Computed values

Within rev-vdW-DF2, the band of the Hf-O stretch of OH bonded to Hf (mixed with the Hf-O stretch of O bonded to Hf and Ti; Hf-O stretch of OH bonded to Hf and Ti; one mode per cell) at the reacting site after the step Hf-O-H* + TiCl4 → Hf-O-TiCl3* + HCl (earlier: HfCl4 binds at O-H and loses Cl as HCl, then H2O replaces the grafted group's Cl with OH, releasing HCl (three times)) on (101)-oriented alpha-cristobalite SiO2 with 4.9 Q3 Si-OH surface sites per nm² (cell covering 1.6 square nanometres) (remark: not checked against measurements; the product may have lower forms; less sure, as it couples to atoms that were held) is found to have an integrated IR absorption intensity per cell, polarised along the surface normal of 0.5 km/mol. Within r²SCAN+rVV10, the band of the antisymmetric Si-N stretch of NH bonded to two Si (the higher in wavenumber of 2 such; one mode per cell) at the reacting site after the step N-H* + Si(nPr)Cl3 → N-Si(nPr)Cl2* + HCl on NH2/NH-terminated β-Si3N4(0001) (6.0 NH2 nm⁻², 6.0 NH nm⁻²) (cell covering 1.5 square nanometres) (remark: not checked against measurements; the product may have lower forms) is found to have an integrated IR absorption intensity per cell, polarised along the surface normal of 120 km/mol. The band of the rock of CH3 bonded to N (the highest in wavenumber of 3 such; 2 modes per cell) at the reacting site after the step Si-H* + HfCp(NMe2)3 → Si-Hf(C5H5)(NMe2)2* + HNMe2 on Si(100)-(2×1), with one H on each dimer atom (1.2 nm² cell) was studied in r²SCAN+rVV10 (remark: not checked against measurements; the product may have lower forms), where its integrated IR absorption intensity per cell, polarised along the surface normal equals 4.3 km/mol. The band of the bend of OH bonded to two Hf (the higher in wavenumber of 2 such; one mode per cell) at the reacting site before the step O-H* + O-MoO2Cl* → (O)2MoO2* + HCl (earlier: MoO2Cl2 binds at O-H and loses Cl as HCl) on hydroxylated m-HfO2(001) (7.6 μ-OH per nm²) (cell covering 1.1 square nanometres) was studied in PBEsol (remark: not checked against measurements; rough, from few k-points), where its total in-plane IR intensity per cell (both components added) equals 140 km/mol.